1. bare Mo(110) surface, surface Mo atom (bonded to 10 Mo, and to Ti of the adsorbate; level with the adsorbate-free surface's top heavy atom; one of 2 alike) beside the adsorbed product of the step Ti(NMe2)3* → Ti(NMe2)2* + NMe2* (earlier: Ti(NMe2)4 dissociates at its bond to NMe2), adsorption density 0.89 nm⁻²: r2SCAN+rVV10 (remark: the product may have lower forms) Mo-Mo bond length (min) 2.67 angstrom, length of the longest molybdenum–molybdenum bond 3.18 angstrom, molybdenum–titanium bond distance to the adsorbate 2.65 angstrom